First-principles data

Within PET-OMat-S (machine-learned potential), arsenic at the germanium position (As(Ge)) in Ti4Co7Ge6 (space group Im-3m) (1/12 substitution) is found to have a substitution energy E_sub of -0.21 eV. Sn2SiGe3 (space group I-4m2) was studied in PET-OMat-S (machine-learned potential), where its arithmetic mean of the Voigt and Reuss shear moduli equals 33.54 GPa, its isotropic Young's modulus in the Voigt–Reuss–Hill (VRH) scheme equals 82.52 GPa, its single-crystal elastic constant C11 equals 100.8 GPa, its single-crystal elastic constant C12 equals 18.63 GPa, its single-crystal elastic constant C13 equals 34.69 GPa and its single-crystal elastic constant C33 equals 80.95 GPa. Within r2SCAN+rVV10, the (001) surface of Co8Al (space group I4/mmm) (7.0 Å film) is found to have a net spin moment of 1.58 μB/atom. Within EAM (force field), a (100) slab of CoPt2Cu (space group I4/mmm) (slab thickness = 7.6 Å) is found to have a surface energy per unit area of 2.52 J/m². AuBiOS (space group Cmme) was studied in DFT (r2SCAN), where its volume equals 18.5 Å³/atom. Silicon at the nitrogen position (Si(N)) in VNCl4 (space group P-1) (1/6 substitution) was studied in optB88-vdW, where its total spin magnetic moment of the cell equals 3 Bohr magnetons and its maximum local spin moment equals 1.988 Bohr magnetons. A (001) film of Al5Se8 (about 10 Å thick, with S for the outermost Se) was studied in DFT (r2SCAN), where its computed band-gap energy equals 0.00 eV. Within DFT (LDA), a (001)-cut slab of Y2Sb (thickness ≈ 8 Å, Sc substituted for the outermost Y) is found to have an average DOS within approximately ±0.2 eV of the Fermi level of 1.025 states/eV per atom. Within vdW-DF-cx, HfSnS4 (space group P3m1) is found to have a computed max. energy gap near EF of 1.039 eV and a computed highest occupied to lowest unoccupied eigenvalue gap of 1.039 eV. Within hybrid DFT (HSE06), a (11-20) slab of Ti4SnC2P (space group P-6m2) (slab thickness = 6.3 Å) is found to have a computed band-gap energy of 0.00 eV. Neutral antisite aluminum on the copper sublattice (Al(Cu)) in CoCu2Al4 (space group R-3m) (calculated in a cell of 28 atoms) was studied in DFT (PBEsol), where its average DOS within approximately ±0.4 eV of the Fermi level equals 0.478 states/eV per atom, its spin polarization near the Fermi level equals -13.77 %, its total spin magnetic moment of the cell equals 2.272 Bohr magnetons and its maximum local spin moment equals 0.593 Bohr magnetons. Within hybrid DFT (HSE06), Ti2PtSiGe (space group Pmc2_1) is found to have a computed band-gap energy of 0.00 eV. The (101) surface of BaScAs (space group P4/nmm) (15.9 Å film) was studied in DFT (PBEsol), where its work function equals 2.29 eV. Within hybrid DFT (HSE06), SrCuGaN (space group P4/nmm) is found to have a computed band-gap energy of 0.00 eV. Within DFT (PBEsol), a neutral missing platinum atom (V(Pt)) (5-fold site) in La2Pt3AuAl4 (space group P-4m2) (pure-element reservoirs, 40-atom supercell) is found to have a formation energy of 3.24 eV. Within MACE-MPA-0 (machine-learned potential), Na2PdZnO4 (space group P2/m) is found to have a compression modulus of 85 GPa.